Computed values

| formula | symmetry | system | method | remark | result |
|---|---|---|---|---|---|
| ordered AlSb0.75As0.25 | P-43m, #215 | interstitial tungsten atom (W_i), alloy with an ordered atomic arrangement | r2SCAN+rVV10 with HSE06 band edges | a lower state may be missing | E_ZPL (hole capture, initial charge 0) 0.79 eV; reorganization energy for hole capture by the q = 0 defect 0.10 eV; PL FWHM (300 K, hole capture, initial charge 0) 0.17 eV |
| rhombohedral BaTiO3 | - | substitutional bismuth impurity at the barium site (Bi_Ba) | DD-RSH-CAM | - | E_ZPL (hole capture, initial charge 0) 3.69 eV; reorganization energy for hole capture by the q = 0 defect 1.05 eV; mean energy of the phonons coupled to hole capture by a centre of charge 0 84 meV; lower-bound estimate of the Huang–Rhys parameter S for hole trapping in charge state 0 12.6; classical energy barrier for hole capture by multiphonon emission at charge 0 1.65 eV; emission peak energy for radiative hole capture in charge state 0 2.64 eV |
| ordered In0.25Al0.75As | P-43m, #215 | substitutional lead impurity at the indium site (Pb_In), alloy with an ordered atomic arrangement | r2SCAN with HSE06 band edges | this method missed its lab check on levels | E_ZPL (hole capture, initial charge 0) 1.45 eV; reorganization energy for hole capture by the q = 0 defect 0.15 eV; mean energy of the phonons coupled to hole capture by a centre of charge 0 31 meV; lower-bound estimate of the Huang–Rhys parameter S for hole trapping in charge state 0 5.0; classical energy barrier for hole capture by multiphonon emission at charge 0 2.75 eV; PL FWHM (300 K, hole capture, initial charge 0) 0.22 eV |
| ordered Mg0.75Cd0.25Te | P-43m, #215 | substitutional iridium impurity at the magnesium site (Ir_Mg), alloy with an ordered atomic arrangement | DD-RSH-CAM | - | E_ZPL (hole capture, initial charge -1) 2.35 eV; reorganization energy for hole capture by the q = -1 defect 0.36 eV; mean energy of the phonons coupled to hole capture by a centre of charge -1 17 meV; lower-bound estimate of the Huang–Rhys parameter S for hole trapping in charge state -1 21.1; classical energy barrier for hole capture by multiphonon emission at charge -1 2.81 eV; emission peak energy for radiative hole capture in charge state -1 2.00 eV |
| MgZn3Se4 | P-43m | Mo on Mg's site, an ordered alloy | r2SCAN with HSE06 band edges | - | zero-phonon line (ZPL) for electron capture at q = +2 1.45 eV; Franck–Condon shift for electron capture at charge +2 0.41 eV; average phonon energy ⟨ħω⟩ for electron trapping at a defect of charge +2 21 meV; lower-bound Huang-Rhys factor for capture of an electron by the defect with charge +2 19.0; classical ΔEb for nonradiative electron capture at charge +2 0.66 eV; emission linewidth at 300 K for electron capture by the +2 charge state 0.35 eV |
| zircon (ZrSiO4) | - | substitutional antimony impurity at the silicon site (Sb_Si) | r2SCAN with HSE06 band edges | a charge may not be stable; this method missed its lab check on levels | E_ZPL (hole capture, initial charge 0) 3.69 eV; reorganization energy for hole capture by the q = 0 defect 1.54 eV; mean energy of the phonons coupled to hole capture by a centre of charge 0 54 meV; lower-bound estimate of the Huang–Rhys parameter S for hole trapping in charge state 0 28.4; classical energy barrier for hole capture by multiphonon emission at charge 0 0.75 eV; PL FWHM (300 K, hole capture, initial charge 0) 0.77 eV |
| ordered Ga0.875Al0.125As | F-43m, #216 | substitutional ruthenium impurity at the aluminum site (Ru_Al), alloy with an ordered atomic arrangement | r2SCAN with HSE06 band edges | - | zero-phonon line (ZPL) for electron capture at q = +1 0.76 eV |
| ordered Ga0.125Al0.875N | Cm, #8 | substitutional silver impurity at the aluminum site (Ag_Al), alloy with ordered site occupancy, 2a crystallographic site with 4 adjacent nitrogen atoms, 1.90 Å away on average | HSE06 | - | zero-phonon line (ZPL) for electron capture at q = -1 2.82 eV; Franck–Condon shift for electron capture at charge -1 0.61 eV; average phonon energy ⟨ħω⟩ for electron trapping at a defect of charge -1 77 meV; lower-bound Huang-Rhys factor for capture of an electron by the defect with charge -1 7.9; classical ΔEb for nonradiative electron capture at charge -1 2.02 eV; free-to-bound emission peak (radiative electron capture, initial q = -1) 2.21 eV |